SnTiGe2Se6 in #146; DFT-HSE06; calculated smallest direct gap 1.22 eV
BaMn2VO8As in #73; r2SCAN+U; calculated smallest direct gap 2.76 eV